First-principles data

[r2SCAN meta-GGA] amorphous InGaZnO4, In atom (bonded to 5 O; 3.89 Å from the defect) at an O vacancy holding one H (charge -1; as H on metal; the missing O was bonded to 1 In, 1 Ga and 1 Zn; nearest metals In at 1.6 Å, Ga at 1.7 Å, Zn at 2.5 Å, Zn at 2.7 Å and Ga at 3.7 Å) (remark: such values missed their lab check, which had only other elements; a learned potential made the glass; metals trap two of the electrons, and in HSE06 such forms are almost never as stable as charge +1): ¹¹⁵In quadrupole coupling C_Q (eQV_zz/h) = -162 MHz, EFG asymmetry parameter η = 0.62